Simulation summary

| Formula | Space group | Method | Computed smallest direct band-gap energy Eg,dir [eV] |
|---|---|---|---|
| Al4TaNb3O16 | #3 | hybrid DFT (HSE06) | 4.44 |